{"compound": "CrAsS4(100) surface", "space_group": "No. 12", "system": "2 S termination above CrAs", "method": "r2SCAN+rVV10", "surface formation energy [J/m²]": 0.16}
{"compound": "manganese vanadium oxide (MnV5O12)", "space_group": "No. 5", "system": "(100) facet, 3 O termination above O, 2 V and 2 O", "method": "DFT (r2SCAN)", "surface formation energy [J/m²]": 0.71}
{"compound": "barium zinc fluoride (BaZn2F6)", "space_group": "No. 162", "system": "(11-20) facet, 2 F termination above F", "method": "DFT (r2SCAN)", "surface formation energy [J/m²]": 0.55}
{"compound": "CTGS (Ca3Ga3TaSi2O14)", "system": "(10-10) facet, O termination above Ca", "method": "DFT (r2SCAN)", "surface formation energy [J/m²]": 1.05}